First-principles data

| compound | system | functional | remark | result |
|---|---|---|---|---|
| amorphous InGaZnO4 of low density (5.53 g/cm³) | 19 O atoms (those within 4 Å of the defect) at an O vacancy with one H 2.5 Å away (charge -1; as H on metal; the missing O was bonded to 4 In; the metals nearest to the vacant site are In at 1.9 Å, In at 2.0 Å, In at 2.5 Å, In at 2.7 Å and Ga at 3.6 Å) | DFT-r2SCAN | not checked against measurements; a learned potential made the glass; metals trap two of the electrons, and in HSE06 such forms are almost never as stable as charge +1; includes a lasting rearrangement of the glass; without the cell's charged background, about 0.2 eV higher per unit of positive charge | mean initial-state O 1s binding-energy shift (relative to the same atoms without the defect) -0.16 eV |
| amorphous In-Ga-Zn oxide (In:Ga:Zn = 2:3:1) | 8 non-hydroxyl O atoms (those within 4 Å of the defect) at interstitial H (charge -1; as a hydroxyl; nearest metals Zn at 2.4 Å, Zn at 2.5 Å, In at 2.6 Å, Ga at 2.9 Å and Ga at 3.3 Å) | DFT-r2SCAN | not checked against measurements; a learned potential made the glass; metals trap two of the electrons, and in HSE06 such forms are almost never as stable as charge +1; includes a lasting rearrangement of the glass; without the cell's charged background, about 0.2 eV higher per unit of positive charge | mean initial-state O 1s binding-energy shift (relative to the same atoms without the defect) -0.18 eV |
| amorphous In-Ga-Zn oxide (In:Ga:Zn = 1:1:2) | 11 O atoms (those within 4 Å of the defect) at interstitial H (charge -1; as H on metal; nearest metals Ga at 1.6 Å, In at 2.2 Å, Zn at 2.6 Å, Zn at 2.7 Å and Ga at 3.6 Å) | DFT-r2SCAN | not checked against measurements; a learned potential made the glass; usually not the lowest form at this charge; includes a lasting rearrangement of the glass; without the cell's charged background, about 0.2 eV higher per unit of positive charge | mean initial-state O 1s binding-energy shift (relative to the same atoms without the defect) -0.13 eV |
| amorphous HfO2 on amorphous InGaZnO4 | model's 3 O atoms bonded to three Hf and one Zn in the amorphous HfO2 in a stack | PBEsol on HSE06 geometries | atoms' shifts narrowly missed their lab check; one small model of the interface | mean initial-state O 1s binding-energy shift (relative to the mean line inside the amorphous HfO2) 0.31 eV; lowest initial-state O 1s binding-energy shift (relative to the mean line inside the amorphous HfO2) 0.07 eV; highest initial-state O 1s binding-energy shift (relative to the mean line inside the amorphous HfO2) 0.46 eV |
| amorphous In-Ga-Zn oxide (In:Ga:Zn = 2:1:1) | 12 O atoms (those within 4 Å of the defect) at an O vacancy (charge 0; the missing O was bonded to 1 In and 2 Ga; nearest metals In at 1.6 Å, Ga at 1.7 Å, Ga at 2.2 Å, Zn at 3.4 Å and Zn at 3.5 Å) | DFT-r2SCAN | not checked against measurements; a learned potential made the glass | mean initial-state O 1s binding-energy shift (relative to the same atoms without the defect) 0.09 eV |
| amorphous In-Ga-O with In:Ga = 2:1 | 13 O atoms (those within 4 Å of the defect) at an O vacancy holding one H (charge +1; as H on metal; the missing O was bonded to 4 In; nearest metals In at 2.0 Å, In at 2.2 Å, In at 2.3 Å, In at 2.6 Å and In at 3.6 Å) | DFT-r2SCAN | not checked against measurements; a learned potential made the glass; without the cell's charged background, about 0.2 eV higher per unit of positive charge | mean initial-state O 1s binding-energy shift (relative to the same atoms without the defect) 0.12 eV |
| amorphous In-Zn-O with In:Zn = 1:3 | 11 O atoms (those within 4 Å of the defect) at interstitial H (charge -1; as H on metal; nearest metals In at 1.8 Å, Zn at 2.5 Å, Zn at 2.6 Å, Zn at 2.7 Å and Zn at 3.2 Å) | DFT-r2SCAN | not checked against measurements; a learned potential made the glass; usually not the lowest form at this charge; without the cell's charged background, about 0.2 eV higher per unit of positive charge | mean initial-state O 1s binding-energy shift (relative to the same atoms without the defect) -0.14 eV |
| amorphous In-Ga-Zn oxide (In:Ga:Zn = 4:1:1) | 102 O atoms, defect-free, quenched sample 5 | DFT-r2SCAN | not checked against measurements; a learned potential made the glass | mean initial-state O 1s binding-energy shift (of the 15 bonded to 2 In and 1 Ga, relative to the mean of all) -0.04 eV; mean initial-state O 1s binding-energy shift (of the 11 bonded to 2 In, 1 Ga and 1 Zn, relative to the mean of all) 0.12 eV; mean initial-state O 1s binding-energy shift (of the 4 bonded to 2 In and 1 Zn, relative to the mean of all) -0.34 eV; mean initial-state O 1s binding-energy shift (of the 11 bonded to 3 In, relative to the mean of all) -0.30 eV; mean initial-state O 1s binding-energy shift (of the 8 bonded to 3 In and 1 Ga, relative to the mean of all) 0.17 eV; mean initial-state O 1s binding-energy shift (of the 18 bonded to 3 In and 1 Zn, relative to the mean of all) 0.04 eV |